Calculated properties

PaVO5 in Pbcm was studied in DFT (r2SCAN), where its density ρ equals 6.38 g/cm^3, its energy above the convex hull of competing phases equals -26 meV atom⁻¹ and its energy of cohesion equals 6.80 eV atom⁻¹.
Within r²SCAN+rVV10, P2Se3 in P2_1/c is found to have a density ρ of 3.93 g/cm^3, an energy above the convex hull of competing phases of -2 meV atom⁻¹ and an energy of cohesion of 3.11 eV atom⁻¹.
La2InGa2 intermetallic in Cmmm was studied in DFT (r2SCAN), where its density ρ equals 6.66 g/cm^3, its energy above the convex hull of competing phases equals 23 meV atom⁻¹, its energy of cohesion equals 3.92 eV atom⁻¹ and its electronic DOS g(EF) equals 0.52 per eV per atom.
Hf2ReMn3 intermetallic in P6_3/mmc was studied in DFT (r2SCAN), where its density ρ equals 12.49 g/cm^3, its energy above the convex hull of competing phases equals -10 meV atom⁻¹, its energy of cohesion equals 5.28 eV atom⁻¹ and its electronic DOS g(EF) equals 0.88 per eV per atom.
ilmenite-type TlSbO3 in R-3 was studied in r²SCAN+rVV10, where its density ρ equals 7.21 g/cm^3, its energy above the convex hull of competing phases equals -82 meV atom⁻¹ and its energy of cohesion equals 4.17 eV atom⁻¹.
Within DFT (r2SCAN), tetragonal CaTiO3 perovskite is found to have a density ρ of 4.04 g/cm^3, an energy above the convex hull of competing phases of 18 meV atom⁻¹ and an energy of cohesion of 6.49 eV atom⁻¹. In experiments on CaTiO3 (perovskite, Pnma), the density is 4 g/cm³ (specific gravity).
Within DFT (r2SCAN), Ba4Pb3BiO12 in P2/m is found to have a density ρ of 8.17 g/cm^3, an energy above the convex hull of competing phases of -2 meV atom⁻¹, an energy of cohesion of 4.60 eV atom⁻¹ and an electronic DOS g(EF) of 0.05 per eV per atom. In the lab, BaPb0.75Bi0.25O3 (alloy, I4/mcm) shows a density of 8.24 g/cm³.
Within DFT (r2SCAN), RuRh2 in I4/mmm is found to have a density ρ of 12.45 g/cm^3, an energy above the convex hull of competing phases of 9 meV atom⁻¹, an energy of cohesion of 5.72 eV atom⁻¹ and an electronic DOS g(EF) of 0.93 per eV per atom.
Within DFT (r2SCAN), lanthanum lead carbide (La9Pb3C2) in P-3m1 is found to have a density ρ of 7.53 g/cm^3, an energy above the convex hull of competing phases of 0 meV atom⁻¹, an energy of cohesion of 4.78 eV atom⁻¹ and an electronic DOS g(EF) of 0.77 per eV per atom.
Within DFT (r2SCAN), CsCl-type DyCd is found to have a density ρ of 8.86 g/cm^3, an energy above the convex hull of competing phases of -56 meV atom⁻¹ and an electronic DOS g(EF) of 0.89 per eV per atom.
Cu2CdGeTe3Se in Cm was studied in DFT (r2SCAN), where its density ρ equals 5.91 g/cm^3, its energy above the convex hull of competing phases equals 23 meV atom⁻¹ and its energy of cohesion equals 3.03 eV atom⁻¹.
Within DFT (r2SCAN), Sn4GeTe4Se in R3m is found to have a density ρ of 6.11 g/cm^3, an energy above the convex hull of competing phases of 31 meV atom⁻¹ and an energy of cohesion of 3.09 eV atom⁻¹.